DFT results

amorphous InGaZnO4 of low density (5.53 g/cm³), O atom (neighbours In at 2.06 Å (which has 5 O), In at 2.07 Å (5 O), In at 2.23 Å (6 O)), defect-free, quenched sample 7, 1 eV broadening, energy scale calibrated to ZnO's measured peak; LAK with a full core hole on r²SCAN geometries (remark: such values missed their lab check; a learned potential made the glass); X-ray absorption onset E$_{onset}$ at the O K edge (0.25 Mb criterion) 531.36 eV; centroid energy of the O K-edge absorption spectrum between 528 and 548 eV 538.08 eV; energy of the 1st of 2 peaks in the oxygen K-edge X-ray absorption spectrum 533.1 eV; energy of the 2nd of 2 maxima in the oxygen K-edge X-ray absorption spectrum 536.9 eV
amorphous indium gallium zinc oxide with an atomic ratio of In:Ga:Zn = 1:4:1, O atom (neighbours Ga at 1.85 Å (which has 4 O), Ga at 1.85 Å (4 O), Ga at 1.92 Å (5 O)), pristine, quenched model 1, 1 eV broadening, energies calibrated against the measured ZnO peak; r²SCAN with a full core hole (remark: such values missed their lab check; a learned potential made the glass); X-ray absorption onset E$_{onset}$ at the O K edge (0.25 Mb criterion) 533.35 eV; centroid energy of the O K-edge absorption spectrum between 528 and 548 eV 538.88 eV; photon energy at the only peak of the oxygen K-edge X-ray absorption spectrum 536.7 eV
amorphous indium gallium oxide with an atomic In:Ga ratio of 3:1, O atom (neighbours Ga at 1.90 Å (which has 4 O), In at 2.08 Å (7 O), In at 2.16 Å (6 O), In at 2.39 Å (6 O)), pristine, quenched model 8, 1 eV broadening, energies calibrated against the measured ZnO peak; r²SCAN with half a core hole (remark: such values missed their lab check; a learned potential made the glass); X-ray absorption onset E$_{onset}$ at the O K edge (0.25 Mb criterion) 532.43 eV; centroid energy of the O K-edge absorption spectrum between 528 and 548 eV 538.55 eV; energy of the 1st of 2 peaks in the oxygen K-edge X-ray absorption spectrum 534.2 eV; energy of the 2nd of 2 maxima in the oxygen K-edge X-ray absorption spectrum 537.8 eV
amorphous indium gallium zinc oxide with an atomic ratio of In:Ga:Zn = 4:1:1, O atom (neighbours Zn at 1.91 Å (which has 4 O), In at 2.07 Å (5 O), In at 2.15 Å (4 O); 3.46 Å from the defect) at an O vacancy (charge 0; the missing O was bonded to 3 In and 1 Zn; nearest metals In at 1.9 Å, In at 2.2 Å, Zn at 2.5 Å, In at 2.6 Å and Ga at 3.2 Å), convolved with a 1 eV broadening function, energies calibrated on the observed peak of ZnO; LAK with a full core hole on r²SCAN geometries (remark: such values missed their lab check; a learned potential made the glass); X-ray absorption onset E$_{onset}$ at the O K edge (0.25 Mb criterion) 530.96 eV; centroid energy of the O K-edge absorption spectrum between 528 and 548 eV 538.18 eV; energy of the 1st of 3 peaks in the oxygen K-edge X-ray absorption spectrum 534.2 eV; energy of the 2nd of 3 maxima in the oxygen K-edge X-ray absorption spectrum 536.5 eV; O K-edge XANES peak position (peak 3 of 3) 539.8 eV
amorphous gallium zinc oxide with an atomic Ga:Zn ratio of 5:1, O atom (neighbours Ga at 1.83 Å (which has 5 O), Ga at 1.84 Å (4 O), Zn at 2.11 Å (5 O)), pristine, quenched model 3, 1 eV broadening, energies calibrated against the measured ZnO peak; r²SCAN with a full core hole (remark: such values missed their lab check; a learned potential made the glass); X-ray absorption onset E$_{onset}$ at the O K edge (0.25 Mb criterion) 532.43 eV; centroid energy of the O K-edge absorption spectrum between 528 and 548 eV 538.43 eV; photon energy at the only peak of the oxygen K-edge X-ray absorption spectrum 534.7 eV
amorphous indium gallium zinc oxide with an atomic ratio of In:Ga:Zn = 3:2:1, mean spectrum of 8 random O atoms, pristine, quenched model 1, 1 eV broadening, energies calibrated against the measured ZnO peak; r²SCAN with half a core hole (remark: such values missed their lab check; a learned potential made the glass); X-ray absorption onset E$_{onset}$ at the O K edge (0.25 Mb criterion) 531.40 eV; centroid energy of the O K-edge absorption spectrum between 528 and 548 eV 538.73 eV; energy of the 1st of 2 peaks in the oxygen K-edge X-ray absorption spectrum 533.6 eV; energy of the 2nd of 2 maxima in the oxygen K-edge X-ray absorption spectrum 537.3 eV
amorphous gallium zinc oxide with an atomic Ga:Zn ratio of 2:1, O atom (of those within 4 Å) whose 1s level changes most at an O vacancy (charge 0); LAK with a full core hole on r²SCAN geometries (remark: such values missed their lab check; a learned potential made the glass; some sites include a lasting rearrangement of the glass); average O K-edge XAS onset for the 3 atoms with 1 Ga and 3 Zn nearest neighbors (σ$_{abs}$ = 0.25 Mb, 1 eV broadening, calibrated against the measured peak of ZnO) 532.03 eV; O K-edge XAS centroid (528–548 eV, 1 eV broadening, calibrated to the measured ZnO peak, averaged over 32 sites) 538.71 eV; O K-edge absorption centroid (528–548 eV, 1 eV broadening, calibrated to the measured ZnO peak, minimum over 32 sites) 538.21 eV; O K-edge absorption centroid (528–548 eV, 1 eV broadening, calibrated to the measured ZnO peak, maximum over 32 sites) 539.26 eV; site-to-site variation (1σ) in the O K-edge XAS centroid energy across 32 sites 0.24 eV; centre of gravity of the oxygen K-edge absorption spectrum in the range 528–548 eV (broadened by 1 eV, calibrated to the experimental ZnO peak), mean for the 11 sites with 2 Ga and 1 Zn nearest neighbours 538.74 eV
amorphous indium gallium zinc oxide with an atomic ratio of In:Ga:Zn = 3:1:1, O atom (neighbours Zn at 1.94 Å (which has 4 O), Zn at 1.96 Å (4 O), In at 2.09 Å (6 O), In at 2.29 Å (5 O)), pristine, quenched model 6, 1 eV broadening, energies calibrated against the measured ZnO peak; r²SCAN with half a core hole (remark: such values missed their lab check; a learned potential made the glass); X-ray absorption onset E$_{onset}$ at the O K edge (0.25 Mb criterion) 531.68 eV; centroid energy of the O K-edge absorption spectrum between 528 and 548 eV 538.81 eV; energy of the 1st of 3 peaks in the oxygen K-edge X-ray absorption spectrum 534.6 eV; energy of the 2nd of 3 maxima in the oxygen K-edge X-ray absorption spectrum 537.6 eV; O K-edge XANES peak position (peak 3 of 3) 544.7 eV